Computed values

Crystal, Symmetry, System, Theory, Remark, Result, measured
ordered GaTe0.5Se0.5, P3m1, -, PBE+D3(BJ), -, mean atomic volume 27.2 A^3/atom, -
P, -, sheet, DFT (PBEsol), -, VBM depth below vacuum 4.93 eV, -
BaSi, Cmcm, -, DFT (PBE), -, DOS within ~0.2 eV of EF 0.319 states/eV per atom; average vF 3.000 10⁵ m/s, -
ordered GaP0.5As0.5, P3m1, -, PBE+D4, -, calculated smallest direct gap 1.006 eV, "GaP0.5As0.5 (alloy, F-43m): smallest direct gap 2.04 eV (polycrystal, 1e+17 carriers per cm³, 300 K, electroreflectance)"
ordered Hf0.25Zr0.75N, C2/m, -, DFT (PBEsol), -, enthalpy of formation -1.98 eV atom⁻¹, -
CaSrZr2O6, Cmmm, -, SevenNet-0+D3(BJ) (machine-learned potential), -, compression modulus 152 GPa, -
cubic HfO2, Fm-3m, at 8 GPa, DFT (PBEsol), -, calculated electronic band gap 3.85 eV, HfO2 (phase not stated) at ambient pressure: band gap 5.5 eV (approximate)
Cd5HgS2Se4, P3m1, "+2.4% biaxial strain in the (0001) plane, other dimensions held", HSE06@PBE, -, calculated electronic band gap 0.97 eV, -
WSe3, P4/ncc, -, DFT (PBE), without LO-TO splitting, ω_max(Γ) 341 cm⁻¹, -
YPb2Ge2, P-3m1, -, DFT-LDA, -, DOS within ~0.2 eV of EF 0.308 states/eV per atom, -
ordered GaP0.75As0.25, P-4m2, -, HSE06@PBE, -, calculated electronic band gap 2.01 eV, "GaP0.75As0.25 (alloy, F-43m): band gap 2.12 eV (300 K, indirect, single-crystal epitaxial film, optical measurement)"
BiSbTe4, C2/m, -, r2SCAN meta-GGA, -, DOS within ~0.2 eV of EF 0.505 states/eV per atom, -
Ba3Ti2ZrO9, Cmmm, -, RPBE, -, enthalpy of formation -3.12 eV atom⁻¹, -
K3W4O12, Im-3m, -2% uniaxial strain along [001], PET-MAD-S 1.6 (machine-learned potential), -, mean atomic volume 12.3 A^3/atom, -
YGa2AlN4, Pm, "+1.6% uniaxial strain along [100], other dimensions held", revTPSS, -, calculated electronic band gap 1.28 eV, -
Cu6FeGeS8, F-43m, -1.6% biaxial strain in the (001) plane, DFT (PBEsol), -, DOS within ~0.4 eV of EF 0.508 states/eV per atom; electron spin polarization in an energy window around EF 6.89 %; largest on-site spin moment 2.450 μB; E_strain 2.278 meV atom⁻¹; average in-plane stress (tensile positive) -1.233 GPa, -
Ga4AlAs4Sb, Imm2, "-3.6% uniaxial strain along [001], other dimensions held", GW (G0W0@PBEsol), -, calculated smallest direct gap 0.977 eV, -
HfZr3C3N, R3m, +1.6% biaxial strain in the (0001) plane, r2SCAN meta-GGA, -, mean atomic volume 13.0 A^3/atom, -
ordered Sn0.5Si0.5O2, I-4, -0.5% biaxial strain in the (110) plane, PBE+D3(BJ), -, conduction-band effective mass 0.60 m0, -
CaFe2O4, Cmcm, +2% uniaxial strain along [001], DFT (PBEsol), -, length of lattice vector a 3.041 Å; unit cell dimension b 9.536 Å; lattice parameter c 9.927 Å; theoretical density 4.979 g/cm^3; avg. NN distance rNN 2.001 Å; minimum distance from O to its nearest neighbors 1.906 Å, unstrained CaFe2O4 (Pnma): density 4.81 g/cm³
LaBiFe2O6, R32, at 5 GPa, DFT (PBEsol), -, mean atomic volume 10.9 A^3/atom, -
RuNiC, Fdd2, -, DFT (PBE), -, length of lattice vector a 9.126 Å; unit cell dimension b 9.267 Å; lattice parameter c 6.067 Å, -
BaPbP, P-6m2, -, DFT (PBE), -, mean atomic volume 32.7 A^3/atom, -
GaAl2PAs2, I-4m2, -, PET-MAD-S 1.6 (machine-learned potential), -, compression modulus 70 GPa, -